First-principles data

[SOGGA] Ir4CuAl5(110) [P4/mmm], 8.4 Å thick layer: work function = 5.01 eV